First-principles data

Crystal	Symmetry	System	Theory	Result
SnSi2Ge3 (010)	Imm2, orthorhombic	18.4 Å film, hydrogen-capped	SevenNet-0 (machine-learned potential)	surface energy relative to the bulk and H2 molecules 0.063 J/m²
MoPBr	P6_3mc, hexagonal	sheet, 2 layers	PBE+D3(BJ)	mean distance to the nearest neighbour 2.496 Å; height between the outermost atoms 9.640 Å; mean spacing of the layers 6.222 Å
Ga4Al2PN5	C2	-	r2SCAN	static permittivity 10.5
MgSe2O5 (magnesium diselenite)	Pbcn, orthorhombic	-	LDA	theoretical widest gap near the Fermi level 2.950 eV; theoretical gap between filled and empty levels 2.950 eV